Q: What does GGA-PBEsol give for an atomic B adsorbate on the (0001)-oriented surface of Ru (P63/mmc) (unreconstructed, with the B step (close-packed, with a triangular microfacet), on the vicinal (01-19) surface with terraces 10.5 Å wide on average, between A and B steps in turn, one B per 8.1 Å of step, with B at the step, in an hcp hollow, bonded to 1 Ru of the step's edge and 2 Ru of the terrace)?
A: The Δz above the unrelaxed step-edge atoms is 1.14 Å, the Δx from the unrelaxed step edge (+x towards the lower terrace) is -1.55 Å and the d_min(B-Ru) is 2.00 Å.